Q: What does GW (G0W0 from PBE) give for Si₂GeSn [#115] (uniaxial strain ∥ [001]: -3%, transverse dimensions constant)?
A: The computed band gap is 0.49 eV.